Simulation summary

Calculations on a single interstitial Re atom in a-MoN (seeded in the largest open-volume sites and relaxed, site-averaged) with RPBE on r2SCAN geometries (remark: not checked against measurements; a learned potential made the glass; the glass settled further at some sites) yield a dissolution energy relative to bulk Re of 1.22 eV. With DD-PBE0 on HSE06 geometries, we obtain for substitutional Li on the Ga site complexed with substitutional F on the N site in GaN (charge +1, spin 1/2, about Cs symmetry, nucleus: Ga with 4 N at 1.93 to 1.94 Å, 1.94 Å from the atom with the most spin) (remark: the isotropic part lacks core polarization) an isotropic hf interaction constant a of ⁶⁹Ga of -101 MHz and a dipolar hyperfine coupling T(⁶⁹Ga) (A∥ = A_iso + 2T) of 1.62 MHz. With PBEsol (partly with r2SCAN force constants) + T-matrix and Boltzmann transport, we obtain for substitutional Cd on the Si site in zinc-blende GeSi (ordered model, q = -2, n_def = 1×10²⁰ cm⁻³, without phonon-carrier scattering) (remark: the same calculation in r2SCAN missed its lab check on dopants that give free carriers; the real, disordered material conducts heat much less well) a lattice thermal conductivity κ_L at 200 K of 52.6 W m⁻¹ K⁻¹, a lattice thermal conductivity κ_L at 400 K of 30.6 W m⁻¹ K⁻¹ and a lattice thermal conductivity κ_L at 600 K of 22.7 W m⁻¹ K⁻¹. With rev-vdW-DF2, we obtain for the reaction dmap* → CH3N(CH3)CH2C(CH3)O* + H* on Ni-terminated δ-Ni2Si(100) (axes b < a < c) precovered with 15.3 Si per nm² (1.05 nm² cell, dmap: 1-dimethylamino-2-propoxide) (remark: this method missed its lab check on clean surfaces' barriers; the surface itself rearranges; a structure isn't fully relaxed) a reverse barrier referenced to the products adsorbed separately of 1.90 eV.